Relaxed structures from a DFT study of these cases:
- an O vacancy with added 2 H near the interface of HfO2/SiO2 on Si0.75Ge0.25(001) strained to Si
- an O vacancy near the interface of HfO2/SiO2 on Si0.75Ge0.25(001) strained to Si

They can include metastable forms and reference structures, such as a clean host or a free molecule. Learned potentials proposed many of the starting structures, and made any amorphous part.

A periodic cell (Ge22H5Hf33O130Si100, charge -1), relaxed in r2SCAN:
290
Lattice="10.8885 0 0 0 10.8885 0 1.0626 -0.3853 38.1647" pbc="T T T"
O 2.838 2.78 0.066
O 8.306 8.15 0.113
Si 4.044 3.877 0.227
Si 9.472 9.285 0.204
Si 1.592 1.763 0.336
Si 1.996 7.074 0.303
Si 4.065 9.404 0.287
Si 7.202 6.996 0.407
Si 7.499 1.816 0.496
Si 9.139 3.586 0.492
Si 0.24 8.155 1.505
Ge 2.825 0.073 1.55
Si 8.511 0.065 1.642
Si 5.672 2.791 1.612
Si 3.067 5.521 1.644
Ge 5.585 8.197 1.636
Ge 8.301 5.408 1.738
Ge 0.066 2.772 1.77
Si 4.289 1.397 2.946
Ge 1.554 4.228 3.007
Si 9.804 6.809 2.97
Si 1.515 9.539 2.978
Ge 7.015 9.631 2.98
Si 6.911 4.109 3.139
Si 4.331 6.822 3.117
Si 9.763 1.311 3.181
Si 5.609 0.066 4.38
Si 8.341 2.732 4.434
Ge 2.929 2.755 4.37
Si 0.198 5.528 4.444
Si 2.908 8.217 4.378
Ge 8.399 8.178 4.36
Si 0.254 -0.027 4.479
Si 5.647 5.49 4.522
Si 1.582 1.387 5.816
Si 6.971 1.39 5.765
Si 4.255 4.126 5.798
Si 9.727 4.117 5.788
Si 1.561 6.875 5.768
Si 7.035 6.85 5.833
Si 9.737 9.54 5.787
Si 4.278 9.575 5.774
Ge 8.353 0.026 7.15
Si 2.957 0.061 7.182
Ge 5.608 2.738 7.162
Si 0.201 2.754 7.169
Ge 2.904 5.505 7.175
Si 8.403 5.493 7.184
Si 5.654 8.227 7.167
Ge 11.065 8.17 7.187
Si 9.732 1.391 8.543
Si 4.315 6.862 8.546
Si 4.29 1.386 8.603
Si 1.539 4.122 8.557
Ge 6.994 4.144 8.56
Si 9.716 6.821 8.616
Ge 1.558 9.59 8.568
Si 7.007 9.556 8.578
Si 11.027 0.029 9.941
Si 2.939 2.809 9.911
Si 5.625 5.517 9.942
Si 5.689 0.042 9.954
Ge 8.347 2.711 9.969
Si 11.093 5.468 9.959
Ge 2.966 8.206 9.976
Si 8.357 8.208 9.97
Si 1.565 1.398 11.163
Si 9.698 4.131 11.291
Si 4.305 4.157 11.333
Si 1.554 6.835 11.336
Si 6.97 6.865 11.315
Si 4.36 9.599 11.326
Si 6.969 1.376 11.425
Si 9.675 9.577 11.396
Ge 3.023 0.189 12.581
Ge 11.059 2.677 12.552
Si 5.576 2.745 12.75
Si 2.959 5.538 12.7
Ge 8.331 5.492 12.697
Si 11.115 8.22 12.702
Ge 5.664 8.222 12.793
Si 8.293 0.004 12.856
Ge 1.594 4.044 13.909
Si 1.699 9.621 13.893
Si 9.785 1.327 14.079
Si 6.969 4.078 14.115
Si 9.782 6.841 14.069
Si 4.461 1.258 14.171
Si 4.221 6.89 14.2
Ge 7.03 9.509 14.434
Si 2.745 2.455 15.19
Si 10.936 5.194 15.223
Si 0.58 0.188 15.306
Si 8.704 2.979 15.303
Si 5.859 5.724 15.422
Si 3.235 8.714 15.414
Si 8.279 7.793 15.609
O 1.62 1.374 15.736
O 9.799 4.118 15.803
O 7.126 6.662 15.854
Si 5.245 9.873 16.015
H 0.783 5.818 16.345
O 3.099 3.291 16.559
O 8.16 2.217 16.652
O 11.184 10.27 16.723
O 2.359 8.533 16.837
H 5.156 0.177 16.894
O 5.152 5.38 16.861
H 5.686 8.809 17.018
O 8.892 8.035 17.131
Si 1.234 9.345 17.687
Si 2.611 3.364 18.087
O 6.479 3.531 18.123
Si 7.87 2.708 18.157
O 1.081 3.954 18.227
O 10.055 5.902 18.198
Si 5.316 4.644 18.271
Si 9.763 7.485 18.377
O 11.158 8.294 18.456
O 2.694 1.894 18.74
O 9.24 3.451 18.664
O 3.827 4.213 18.788
Si 10.522 4.467 18.801
O 1.978 10.243 18.824
O 7.499 1.467 19.107
O 5.93 5.582 19.454
Si 2.073 0.739 19.655
O 8.964 7.703 19.815
O 0.567 1.251 20.035
O 6.679 10.056 20.143
Si 7.544 0.532 20.403
O 10.745 4.693 20.386
O 9.131 0.225 20.632
O 2.926 0.555 21.02
Si 6.378 5.167 20.952
Si 10.404 1.008 21.208
O 7.825 4.516 21.236
Si 9.18 7.963 21.397
Hf 5.999 8.768 21.439
O 5.28 4.131 21.592
O 6.371 6.63 21.682
O 7.067 1.207 21.789
O 3.246 5.735 21.823
O 10.342 8.93 21.774
Hf 9.714 4.44 21.971
O 10.037 2.389 22.062
O 4.152 8.207 22.065
O 7.836 8.539 22.227
O 2.838 3.122 22.318
Si 3.883 4.339 22.341
O 9.319 6.554 22.257
O 1.548 7.679 22.305
O 11.076 0.262 22.488
Si 3.009 7.16 22.53
O 5.408 10.239 22.72
Hf 3.13 1.011 22.922
O 11.281 4.791 23.305
Hf 0.693 9.213 23.281
O 2.588 9.934 23.445
Hf 7.567 6.601 23.492
Hf 6.573 0.826 23.669
O 4.89 1.922 23.724
O 1.59 1.796 23.898
O 3.835 4.567 24.004
O 6.459 4.971 23.985
Hf 10.433 1.52 24.104
O 8.849 4.837 24.119
O 8.405 1.954 24.161
O 3.334 7.174 24.207
O 5.871 7.577 24.22
Hf 1.838 3.808 24.327
Hf 4.442 9.162 24.269
O 11.455 7.808 24.817
Hf 10.419 6.012 24.883
O 8.718 7.428 24.946
O 10.629 10.582 24.887
O 6.214 10.124 25.04
Hf 5.028 5.89 25.146
O 3.709 0.312 25.22
Hf 7.498 3.577 25.17
O 10.991 3.046 25.415
O 1.368 5.458 25.623
O 6.569 1.646 25.69
Hf 4.529 2.17 25.86
O 2.709 2.991 26.058
O 5.579 3.982 26.1
Hf 2.147 7.294 26.163
O 3.706 8.748 26.178
O 6.69 6.247 26.487
O 3.748 5.997 26.668
O 8.596 9.748 26.676
O 9.782 5.975 26.764
Hf 6.814 -0.262 26.9
Hf 8.29 7.562 26.936
Hf 10.516 10.399 26.941
O 1.449 0.753 27.007
O 1.273 9.099 27.023
O 7.987 3.733 27.065
Hf 3.016 10.451 27.053
O 9.917 1.429 27.192
Hf 0.933 2.693 27.309
O 4.682 0.878 27.507
O 6.481 8.804 27.71
Hf 6.501 4.893 28.052
O 1.935 6.883 28.227
O 9.965 7.925 28.174
O 7.255 1.114 28.341
O 10.382 3.892 28.356
Hf 8.869 2.474 28.532
O 2.23 3.773 28.476
O 4.893 3.661 28.63
Hf 3.372 5.452 28.653
O 8.017 6.149 28.707
Hf 9.95 5.835 28.903
O 5.216 6.376 29.006
O 2.766 9.698 29.021
O 10.612 10.314 29.029
Hf 0.826 8.492 29.131
Hf 5.587 1.86 29.358
O 0.916 1.848 29.505
Hf 5.754 8.316 29.542
O 7.292 3.447 29.56
O 5.399 10.473 29.82
O 3.717 1.49 30.05
O 11.059 6.919 30.268
O 9.269 1.859 30.428
Hf 2.347 2.953 30.356
O 2.888 5.098 30.538
O 7.372 8.195 30.518
Hf 10.89 0.47 30.739
Hf 3.593 10.346 30.676
O 9.53 4.646 30.889
O 4.393 8.455 31.044
O 0.913 9.343 31.041
O 5.841 2.486 31.393
Hf 7.919 3.225 31.549
O 1.937 0.838 31.757
O 1.044 3.667 31.811
Si 10.566 4.485 32.11
Si 7.701 8.388 32.089
O 3.493 3.364 32.224
O 7.062 4.912 32.222
O 9.162 7.824 32.35
Hf 11.155 7.852 32.298
O 9.872 0.076 32.432
O 2.382 7.195 32.415
O 7.455 9.934 32.469
Hf 2.502 5.166 32.619
Si 4.823 2.584 32.67
O 7.796 1.687 32.779
O 11.224 5.795 32.775
O 6.49 7.573 32.902
O 3.2 9.821 32.856
O 4.251 1.1 33.037
Si 8.399 0.229 33.08
Si 2.738 0.46 33.147
O 4.713 5.927 33.092
Hf 4.043 7.934 33.115
O 9.74 3.572 33.208
Si 6.364 5.92 33.24
O 5.432 3.306 33.999
O 11.182 8.712 34.083
O 1.913 0.768 34.463
O 2.429 5.18 34.578
O 8.25 0.051 34.702
O 7.175 5.825 34.651
Si 9.964 3.423 34.873
O 3.404 7.592 34.968
O 11.494 2.874 35.199
O 8.77 2.495 35.404
O 9.624 4.904 35.408
O 9.246 7.46 35.384
O 3.474 2.534 35.468
Si 5.102 2.789 35.532
Si 10.744 8.131 35.519
Si 1.943 1.953 35.585
Si 8.476 6.051 35.614
Si 2.426 6.433 35.603
Si 7.791 1.227 35.715
O 6.178 1.552 35.659
O 11.805 6.962 35.867
O 5.437 3.788 36.775
O 10.808 9.205 36.763
O 1.849 1.268 37.046
O 2.834 5.867 37.071
O 7.863 5.982 37.113
O 8.117 0.769 37.217
H 5.778 9.591 37.242
H 10.692 3.629 37.331
O 4.015 7.92 37.966

A periodic cell (Ge22H5Hf33O130Si100, charge +1), relaxed in HSE06:
290
Lattice="10.8885 0 0 0 10.8885 0 1.0626 -0.3853 38.1647" pbc="T T T"
O 2.825 2.769 0.085
O 8.294 8.144 0.139
Si 4.034 3.856 0.237
Si 9.465 9.268 0.224
Si 1.587 1.745 0.339
Si 1.987 7.067 0.309
Si 4.047 9.396 0.295
Si 7.195 6.986 0.417
Si 7.485 1.802 0.514
Si 9.116 3.569 0.507
Si 0.229 8.139 1.52
Ge 2.811 0.062 1.565
Si 5.656 2.775 1.627
Si 3.056 5.51 1.647
Ge 5.567 8.184 1.639
Si 8.498 0.051 1.653
Ge 0.049 2.755 1.77
Ge 8.288 5.395 1.752
Si 4.272 1.385 2.959
Ge 1.533 4.222 3.004
Si 9.789 6.798 2.98
Si 1.495 9.532 2.987
Ge 6.994 9.621 2.983
Si 6.89 4.101 3.146
Si 4.313 6.813 3.124
Si 9.743 1.302 3.189
Si 5.589 0.053 4.388
Ge 2.905 2.749 4.369
Si 8.32 2.728 4.437
Si 0.178 5.517 4.449
Si 2.888 8.212 4.38
Ge 8.377 8.169 4.36
Si 0.234 -0.034 4.484
Si 5.628 5.483 4.525
Si 1.559 1.384 5.817
Si 6.944 1.388 5.763
Si 4.232 4.122 5.793
Si 9.704 4.113 5.791
Si 7.012 6.845 5.837
Si 1.538 6.872 5.765
Si 9.712 9.536 5.785
Si 4.255 9.565 5.781
Ge 8.329 0.027 7.14
Si 2.935 0.061 7.18
Ge 5.575 2.733 7.161
Si 11.066 2.751 7.168
Ge 2.882 5.503 7.164
Si 8.38 5.493 7.185
Si 5.626 8.213 7.173
Ge 11.04 8.168 7.184
Si 9.704 1.392 8.536
Si 1.516 4.129 8.545
Si 4.247 1.393 8.61
Ge 6.964 4.14 8.552
Si 4.279 6.847 8.554
Si 9.688 6.826 8.615
Ge 1.532 9.595 8.561
Si 6.973 9.566 8.559
Si 5.656 0.048 9.939
Si 10.998 0.034 9.932
Si 2.889 2.817 9.922
Si 5.59 5.493 9.946
Si 11.077 5.472 9.943
Si 8.325 8.233 9.945
Ge 8.324 2.718 9.961
Ge 2.924 8.201 9.973
Si 1.486 1.434 11.178
Si 9.697 4.132 11.269
Si 1.514 6.834 11.343
Si 6.94 6.876 11.264
Si 4.333 9.596 11.3
Si 6.962 1.357 11.407
Si 4.258 4.143 11.358
Si 9.651 9.589 11.378
Ge 2.925 0.15 12.525
Ge 10.975 2.681 12.62
Ge 8.341 5.536 12.612
Si 5.613 2.753 12.743
Si 2.926 5.557 12.714
Si 11.046 8.216 12.695
Si 8.295 0.018 12.845
Ge 5.636 8.21 12.752
Ge 1.517 4.104 13.92
Si 1.591 9.642 13.879
Si 6.996 4.167 14.021
Si 4.249 1.377 14.101
Si 9.682 6.877 14.082
Si 9.654 1.381 14.194
Si 4.186 6.935 14.192
Ge 6.979 9.533 14.361
Si 10.862 5.257 15.248
Si 0.494 0.225 15.31
Si 2.602 2.539 15.274
Si 5.84 5.727 15.333
Si 3.206 8.802 15.347
Si 8.577 3.105 15.408
Si 5.004 10.442 15.403
Si 8.172 7.829 15.644
O 1.535 1.401 15.762
O 9.75 4.176 15.848
O 6.957 6.768 15.973
H 0.73 5.886 16.351
O 3.015 3.317 16.636
O 5.208 4.988 16.637
O 11.142 10.282 16.71
H 5.244 -0.037 16.818
O 7.823 2.632 16.787
O 2.426 8.675 16.824
O 8.847 8.066 17.143
Si 1.253 9.427 17.67
Si 2.616 3.486 18.178
Si 5.259 4.942 18.24
O 10.06 5.968 18.221
H 6.075 6.943 18.21
O 1.083 4.049 18.309
Si 7.761 2.989 18.365
Si 9.78 7.551 18.369
O 11.183 8.348 18.416
O 6.555 4.048 18.674
O 9.255 3.526 18.762
O 3.812 4.428 18.791
O 5.493 6.472 18.817
O 1.983 10.369 18.772
O 2.752 2.046 18.884
Si 10.525 4.555 18.87
O 7.374 1.644 19.179
Si 2.1 0.815 19.678
O 8.986 7.772 19.807
O 0.593 1.3 20.063
O 6.713 10.081 20.146
Si 7.519 0.603 20.401
O 10.74 4.802 20.447
O 9.126 0.346 20.588
O 2.946 0.541 21.026
Si 10.421 1.046 21.219
Hf 6.001 8.682 21.342
Si 9.178 7.947 21.397
O 5.143 4.062 21.54
O 7.847 4.212 21.524
O 6.45 6.495 21.644
O 7.058 1.199 21.823
O 3.142 5.723 21.765
Si 6.469 4.895 21.896
O 10.286 8.934 21.854
Hf 9.779 4.45 22.048
O 4.178 8.144 21.993
O 10.117 2.407 22.121
O 9.291 6.538 22.246
O 7.81 8.482 22.23
O 2.719 3.095 22.308
Si 3.733 4.32 22.276
O 1.549 7.718 22.271
O 11.082 0.255 22.484
Si 2.994 7.159 22.482
O 5.504 10.118 22.704
Hf 3.11 0.997 22.928
Hf 0.706 9.215 23.298
O 11.275 4.796 23.401
O 2.626 9.915 23.428
O 6.46 4.96 23.608
Hf 7.654 6.778 23.613
Hf 6.58 0.764 23.674
O 4.885 1.847 23.704
O 3.796 4.565 23.928
O 1.602 1.763 23.958
Hf 10.46 1.493 24.13
O 8.427 1.949 24.176
O 8.812 4.945 24.224
O 3.355 7.16 24.154
O 5.876 7.546 24.23
Hf 4.461 9.143 24.251
Hf 1.84 3.773 24.396
O 11.53 7.782 24.826
O 10.652 10.551 24.897
Hf 10.468 6.014 24.97
O 8.842 7.535 25.003
Hf 5.015 5.827 25.072
O 6.216 10.078 25.062
O 3.717 0.288 25.232
Hf 7.545 3.547 25.16
O 11.005 3.027 25.45
O 6.587 1.593 25.687
O 1.412 5.438 25.683
O 5.614 3.942 25.83
Hf 4.556 2.101 25.865
O 2.754 2.973 26.075
Hf 2.203 7.288 26.17
O 3.73 8.732 26.163
O 6.81 6.112 26.305
O 3.835 5.986 26.621
O 8.617 9.753 26.724
O 9.814 5.966 26.82
Hf 6.805 10.591 26.929
O 1.48 0.727 27.014
O 7.989 3.663 27.046
Hf 8.338 7.58 26.997
O 1.3 9.068 27.043
Hf 10.546 10.389 26.968
Hf 3.031 10.412 27.075
O 9.959 1.413 27.216
Hf 0.955 2.659 27.358
O 4.731 0.801 27.5
O 6.536 8.718 27.7
Hf 6.563 4.889 28.01
O 2.031 6.876 28.227
O 9.984 7.907 28.214
O 7.287 1.09 28.344
O 4.979 3.59 28.441
O 10.394 3.874 28.374
O 2.271 3.736 28.493
Hf 8.894 2.441 28.556
Hf 3.409 5.412 28.639
O 8.017 6.156 28.684
Hf 9.962 5.806 28.952
O 5.263 6.323 28.954
O 2.786 9.688 29.045
O 10.655 10.287 29.034
Hf 0.867 8.468 29.153
Hf 5.63 1.855 29.338
O 0.936 1.828 29.508
O 7.319 3.449 29.548
Hf 5.792 8.271 29.551
O 5.447 10.42 29.776
O 3.77 1.478 30.029
O 11.121 6.871 30.258
O 9.287 1.841 30.434
Hf 2.373 2.916 30.381
O 2.994 5.036 30.523
O 7.399 8.163 30.532
Hf 3.666 10.332 30.678
Hf 10.915 0.439 30.757
O 9.551 4.64 30.903
O 4.433 8.432 31.035
O 0.897 9.314 31.052
O 5.857 2.496 31.375
Hf 7.938 3.214 31.566
O 1.972 0.821 31.738
O 1.073 3.679 31.794
Si 10.591 4.475 32.124
Si 7.734 8.365 32.101
O 3.502 3.326 32.242
O 7.088 4.895 32.238
O 9.193 7.797 32.342
Hf 11.181 7.832 32.334
O 9.889 0.073 32.437
O 2.42 7.174 32.407
O 7.49 9.91 32.469
Hf 2.541 5.152 32.624
Si 4.847 2.562 32.666
O 7.804 1.663 32.765
O 11.255 5.781 32.782
O 3.229 9.803 32.83
O 6.521 7.554 32.911
O 4.289 1.062 32.99
Si 8.417 0.214 33.086
Si 2.77 0.44 33.134
O 4.745 5.916 33.097
Hf 4.074 7.916 33.13
O 9.773 3.553 33.211
Si 6.394 5.905 33.256
O 5.445 3.273 34
O 11.189 8.698 34.101
O 1.945 0.754 34.442
O 2.46 5.179 34.572
O 8.261 0.037 34.703
O 7.197 5.81 34.664
Si 9.989 3.397 34.884
O 3.429 7.58 34.966
O 11.517 2.847 35.204
O 8.796 2.464 35.394
O 9.636 4.875 35.413
O 9.271 7.43 35.396
O 3.494 2.499 35.464
Si 5.117 2.76 35.538
Si 10.759 8.112 35.54
Si 1.964 1.922 35.585
Si 8.497 6.028 35.63
Si 2.451 6.424 35.606
Si 7.809 1.209 35.721
O 6.199 1.534 35.655
O 11.832 6.952 35.861
O 5.439 3.752 36.787
O 10.816 9.177 36.786
O 1.867 1.235 37.039
O 2.846 5.862 37.074
O 7.879 5.963 37.122
O 8.122 0.766 37.225
H 10.656 3.603 37.34
H 5.758 9.587 37.251
O 3.988 7.924 37.98

A periodic cell (Ge22H5Hf33O130Si100, charge +1), relaxed in HSE06:
290
Lattice="10.8885 0 0 0 10.8885 0 1.0626 -0.3853 38.1647" pbc="T T T"
O 2.852 2.764 0.125
Si 4.056 3.859 0.231
O 8.321 8.14 0.175
Si 9.487 9.27 0.209
Si 1.605 1.744 0.339
Si 2.01 7.066 0.292
Si 4.079 9.396 0.285
Si 7.214 6.984 0.411
Si 7.508 1.803 0.497
Si 9.145 3.567 0.501
Si 0.258 8.141 1.504
Ge 2.839 0.059 1.556
Si 8.526 0.054 1.639
Si 5.687 2.779 1.618
Si 3.081 5.512 1.636
Ge 5.593 8.183 1.637
Ge 8.311 5.389 1.745
Ge 0.071 2.751 1.773
Si 4.308 1.38 2.941
Ge 1.565 4.218 2.988
Si 9.823 6.792 2.959
Si 1.528 9.522 2.975
Ge 7.026 9.62 2.967
Si 6.922 4.093 3.142
Si 4.342 6.805 3.114
Si 9.773 1.291 3.181
Ge 2.94 2.743 4.35
Ge 8.413 8.163 4.338
Si 5.624 0.049 4.373
Si 8.355 2.716 4.427
Si 0.212 5.509 4.431
Si 2.921 8.201 4.37
Si 0.268 -0.046 4.472
Si 5.659 5.477 4.517
Si 1.574 6.854 5.749
Si 1.599 1.373 5.795
Si 6.988 1.37 5.751
Si 4.267 4.107 5.778
Si 9.745 4.101 5.771
Si 7.053 6.838 5.816
Si 9.749 9.518 5.769
Si 4.294 9.557 5.759
Ge 8.37 0.005 7.134
Si 0.22 2.737 7.148
Ge 5.621 2.721 7.138
Si 5.673 8.212 7.149
Si 2.972 0.046 7.156
Ge 2.918 5.484 7.156
Si 8.425 5.482 7.158
Ge 11.072 8.142 7.165
Si 9.755 1.376 8.516
Si 1.548 4.107 8.537
Ge 7.014 4.131 8.52
Si 4.33 6.841 8.518
Ge 1.571 9.568 8.528
Si 4.302 1.367 8.573
Si 9.728 6.8 8.6
Si 7.023 9.538 8.558
Si 5.699 0.032 9.924
Si 11.04 -0.006 9.91
Ge 8.376 2.709 9.931
Si 2.958 2.79 9.885
Si 11.107 5.447 9.945
Si 5.658 5.504 9.909
Ge 2.968 8.179 9.94
Si 8.368 8.188 9.95
Si 1.557 1.399 11.114
Si 9.714 4.117 11.276
Si 4.307 4.163 11.283
Si 1.563 6.816 11.314
Si 6.99 6.841 11.294
Si 4.394 9.549 11.27
Si 7.013 1.355 11.369
Si 9.69 9.551 11.366
Ge 2.981 0.084 12.521
Ge 11.048 2.622 12.544
Si 5.712 2.831 12.679
Si 2.99 5.534 12.675
Ge 8.354 5.484 12.696
Si 11.116 8.193 12.685
Si 8.317 -0.004 12.806
Ge 5.66 8.18 12.77
Ge 1.575 4.053 13.825
Si 4.216 1.551 13.88
Si 1.674 9.586 13.907
Si 9.767 1.3 14.082
Si 9.779 6.838 14.071
Si 7.008 4.118 14.164
Si 4.217 6.87 14.195
Ge 7.002 9.531 14.346
Si 10.939 5.181 15.246
Si 0.544 0.154 15.312
Si 2.63 2.498 15.284
Si 8.71 2.949 15.33
Si 3.205 8.666 15.416
Si 5.839 5.744 15.457
Si 8.265 7.819 15.634
O 1.582 1.352 15.727
O 9.829 4.078 15.768
O 7.061 6.753 15.846
Si 5.167 9.938 15.94
H 4.877 0.418 16.444
H 0.827 5.763 16.355
O 3.024 3.322 16.597
O 8.164 2.191 16.661
O 11.173 10.237 16.71
O 2.35 8.526 16.833
O 5.129 5.398 16.875
O 8.88 8.058 17.129
H 5.711 9.193 17.113
Si 1.231 9.342 17.707
O 6.46 3.531 18.037
Si 7.849 2.708 18.169
Si 2.571 3.388 18.161
O 10.036 5.916 18.159
O 1.055 3.99 18.255
Si 5.317 4.642 18.29
Si 9.747 7.493 18.398
O 11.151 8.287 18.44
O 9.212 3.479 18.628
O 2.655 1.903 18.748
O 3.823 4.218 18.79
Si 10.483 4.497 18.832
O 1.984 10.263 18.797
O 7.449 1.49 19.119
O 5.954 5.558 19.453
Si 2.056 0.738 19.685
O 8.955 7.716 19.81
O 11.434 1.221 20.04
O 6.647 10.063 20.134
Si 7.513 0.531 20.413
O 10.69 4.731 20.394
O 9.107 0.243 20.594
O 2.919 0.556 21.023
Si 6.375 5.179 20.979
Si 10.371 1.007 21.216
O 7.809 4.51 21.242
Si 9.169 7.972 21.407
Hf 5.98 8.79 21.473
O 5.26 4.158 21.593
O 6.373 6.652 21.67
O 7.054 1.195 21.798
O 3.228 5.746 21.832
O 10.347 8.921 21.757
O 10.023 2.397 22.046
Hf 9.687 4.443 22.015
O 4.138 8.211 22.025
O 9.29 6.559 22.245
O 7.835 8.558 22.224
O 2.845 3.13 22.327
O 1.544 7.694 22.307
Si 3.871 4.359 22.359
O 11.016 0.256 22.497
Si 3.003 7.178 22.532
O 5.386 10.254 22.743
Hf 3.13 1.02 22.945
O 11.262 4.79 23.316
Hf 0.683 9.217 23.289
O 2.577 9.944 23.442
Hf 7.559 6.631 23.51
Hf 6.567 0.835 23.694
O 4.88 1.927 23.741
O 1.571 1.804 23.874
O 3.824 4.59 24.011
O 6.455 4.999 23.988
Hf 10.424 1.525 24.118
O 8.84 4.851 24.111
O 8.394 1.974 24.16
O 3.335 7.203 24.203
O 5.86 7.601 24.212
Hf 1.829 3.815 24.342
Hf 4.424 9.186 24.3
O 11.449 7.813 24.82
Hf 10.411 6.019 24.9
O 10.629 10.597 24.898
O 8.719 7.429 24.955
O 6.207 10.142 25.058
O 3.698 0.315 25.224
Hf 7.481 3.594 25.182
Hf 5.024 5.904 25.155
O 10.994 3.047 25.421
O 1.363 5.469 25.619
O 6.564 1.664 25.69
Hf 4.524 2.175 25.874
O 2.701 2.99 26.052
O 5.568 3.993 26.092
Hf 2.141 7.301 26.176
O 3.694 8.76 26.192
O 6.688 6.25 26.488
O 3.74 6.013 26.672
O 8.597 9.753 26.687
O 9.778 5.98 26.774
Hf 6.813 -0.263 26.922
O 1.446 0.758 27.021
Hf 8.289 7.566 26.955
O 1.267 9.104 27.036
Hf 10.515 10.413 26.955
O 7.972 3.738 27.074
Hf 3.005 10.455 27.078
O 9.919 1.442 27.206
Hf 0.925 2.695 27.326
O 4.68 0.879 27.508
O 6.498 8.802 27.726
Hf 6.5 4.904 28.063
O 1.928 6.883 28.23
O 9.962 7.916 28.189
O 7.249 1.123 28.345
O 10.375 3.896 28.366
Hf 8.862 2.481 28.543
O 2.233 3.767 28.483
O 4.899 3.661 28.631
Hf 3.366 5.453 28.656
O 8.014 6.158 28.711
Hf 9.947 5.84 28.913
O 5.207 6.38 29.008
O 2.76 9.699 29.035
O 10.612 10.312 29.033
Hf 0.821 8.494 29.139
Hf 5.587 1.865 29.365
O 0.914 1.851 29.523
O 7.289 3.449 29.573
Hf 5.763 8.316 29.557
O 5.394 10.462 29.807
O 3.724 1.489 30.064
O 11.056 6.92 30.278
O 9.257 1.852 30.432
Hf 2.349 2.952 30.366
O 2.886 5.088 30.54
O 7.375 8.202 30.541
Hf 10.885 0.468 30.745
Hf 3.6 10.347 30.683
O 9.537 4.628 30.921
O 0.898 9.341 31.046
O 4.406 8.463 31.06
O 5.851 2.473 31.408
Hf 7.922 3.22 31.561
O 1.941 0.829 31.767
O 1.061 3.668 31.828
Si 10.581 4.476 32.132
Si 7.711 8.394 32.106
O 3.508 3.371 32.225
O 7.072 4.903 32.253
Hf 11.158 7.845 32.3
O 9.877 0.08 32.443
O 2.396 7.195 32.425
O 9.169 7.832 32.368
O 7.463 9.937 32.491
Hf 2.514 5.169 32.618
Si 4.826 2.58 32.674
O 7.814 1.692 32.806
O 11.239 5.792 32.779
O 6.506 7.574 32.92
O 3.213 9.823 32.864
Si 8.41 0.231 33.091
O 4.247 1.105 33.051
O 4.732 5.935 33.111
Hf 4.056 7.936 33.122
Si 2.741 0.456 33.153
O 9.776 3.566 33.245
Si 6.379 5.925 33.255
O 5.427 3.293 34.013
O 11.194 8.692 34.099
O 1.922 0.767 34.473
O 2.437 5.184 34.584
O 8.267 0.047 34.716
O 7.19 5.83 34.67
Si 9.987 3.413 34.898
O 3.422 7.595 34.984
O 11.511 2.865 35.252
O 8.803 2.479 35.442
O 9.631 4.886 35.447
O 9.27 7.442 35.422
O 3.489 2.513 35.51
Si 5.113 2.77 35.536
Si 10.765 8.115 35.529
Si 1.958 1.937 35.599
Si 8.491 6.04 35.625
Si 2.447 6.434 35.599
Si 7.81 1.221 35.72
O 6.2 1.549 35.676
O 11.834 6.967 35.905
O 5.445 3.76 36.795
O 10.815 9.189 36.783
O 1.871 1.242 37.062
O 2.859 5.863 37.073
O 7.875 5.977 37.129
O 8.116 0.762 37.232
H 5.797 9.588 37.25
H 10.711 3.627 37.355
O 4.02 7.922 37.989
